{"formula": "In6N5P", "sg": "P3m1, trigonal", "case": "Sn_In center (site 6 of 6), x_Sn = 16.7%", "xc": "PBE+D3", "density of states within about 0.4 eV of the Fermi level [states/eV per atom]": 0.154}
{"formula": "rock-salt lanthanum monosulfide", "sg": "Fm-3m, cubic", "xc": "LDA (VWN)", "density of states within about 0.4 eV of the Fermi level [states/eV per atom]": 0.564}
{"formula": "TaNbRu2", "sg": "P4/mmm, tetragonal", "xc": "r2SCAN", "density of states within about 0.4 eV of the Fermi level [states/eV per atom]": 0.767}
{"formula": "VTiMo2N4", "sg": "P-3m1, trigonal", "case": "O_N center (next to 3 Mo and 3 V), x_O = 25%", "xc": "PBE", "density of states within about 0.4 eV of the Fermi level [states/eV per atom]": 0.549}
{"formula": "Ag6SnSb", "sg": "Pmm2, orthorhombic", "xc": "PBE", "density of states within about 0.4 eV of the Fermi level [states/eV per atom]": 0.273}
{"formula": "face-centered cubic palladium", "xc": "WC", "remark": "doubtful", "density of states within about 0.4 eV of the Fermi level [states/eV per atom]": 1.679}
{"formula": "Ge7C", "sg": "P-3m1, trigonal", "xc": "PBEsol", "density of states within about 0.4 eV of the Fermi level [states/eV per atom]": 0.131}
{"formula": "PtPdSi2", "sg": "Pmn21, orthorhombic", "case": "Sb_Si center (site 2 of 2), x_Sb = 6.25%", "xc": "PBE", "density of states within about 0.4 eV of the Fermi level [states/eV per atom]": 0.295}
{"formula": "YTaGa2As2", "sg": "F222, orthorhombic", "xc": "PBEsol", "density of states within about 0.4 eV of the Fermi level [states/eV per atom]": 0.458}
{"formula": "NbWMo2S8", "sg": "P3m1", "case": "Sb substituting for Mo (site 2 of 2), 1 in 6", "xc": "GFN1-xTB (tight binding)", "remark": "doubtful: it relaxed to a cell whose proportions differ from the given one's by over 8%", "density of states within about 0.4 eV of the Fermi level [states/eV per atom]": 0.366}
{"formula": "NbSi4C5", "sg": "Cm, monoclinic", "case": "P_C center (next to 4 Si), 1 in every 25 substituted", "xc": "PBE", "density of states within about 0.4 eV of the Fermi level [states/eV per atom]": 0.231}
{"formula": "ZrTe2 (zirconium ditelluride)", "case": "2D sheet", "xc": "LDA", "density of states within about 0.4 eV of the Fermi level [states/eV per atom]": 0.320}
{"formula": "TiNbGe4", "sg": "F222", "xc": "LDA", "density of states within about 0.4 eV of the Fermi level [states/eV per atom]": 0.371}
{"formula": "Ti2CN", "sg": "Pmmn", "case": "neutral C vacancy, 32-atom cell", "xc": "r²SCAN+rVV10", "density of states within about 0.4 eV of the Fermi level [states/eV per atom]": 0.310}
{"formula": "half-Heusler MgCuSn", "xc": "revTPSS", "density of states within about 0.4 eV of the Fermi level [states/eV per atom]": 0.324}
{"formula": "Bi3Se4", "sg": "R-3m, rhombohedral", "case": "S_Se center (6-fold site), x_S = 6.25%", "xc": "r²SCAN+D4", "remark": "doubtful", "density of states within about 0.4 eV of the Fermi level [states/eV per atom]": 0.323}
{"formula": "CoNiSi4", "sg": "Fddd, orthorhombic", "case": "O_i⁰ center, 24-atom host supercell", "xc": "r2SCAN", "density of states within about 0.4 eV of the Fermi level [states/eV per atom]": 0.175}
{"formula": "Li2AgSn", "sg": "F-43m, cubic", "xc": "PBE", "density of states within about 0.4 eV of the Fermi level [states/eV per atom]": 0.264}
{"formula": "AuAg9In2", "sg": "P4/mmm, tetragonal", "case": "In_Ag⁰ center (site 2 of 4), 24-atom host supercell", "xc": "vdW-DF", "remark": "doubtful", "density of states within about 0.4 eV of the Fermi level [states/eV per atom]": 0.307}
{"formula": "TiTaNbC3", "sg": "P3m1, trigonal", "case": "P_C center (next to 3 Ta and 3 Ti), x_P = 16.7%", "xc": "PW91", "density of states within about 0.4 eV of the Fermi level [states/eV per atom]": 0.381}
{"formula": "LaCu2Ge2", "sg": "I4/mmm", "xc": "r²SCAN+SOC", "density of states within about 0.4 eV of the Fermi level [states/eV per atom]": 0.265}
{"formula": "CoWP", "sg": "Pnma", "xc": "LDA", "density of states within about 0.4 eV of the Fermi level [states/eV per atom]": 0.608}
{"formula": "TiCoSi", "sg": "P-62m, hexagonal", "case": "Ge_Si center (next to 6 Co and 3 Ti), x_Ge = 11.1%", "xc": "PBE", "density of states within about 0.4 eV of the Fermi level [states/eV per atom]": 0.732}
{"formula": "TiAs", "sg": "P63/mmc", "case": "(11-20) surface, 9.0 Å film", "xc": "r2SCAN", "density of states within about 0.4 eV of the Fermi level [states/eV per atom]": 0.707}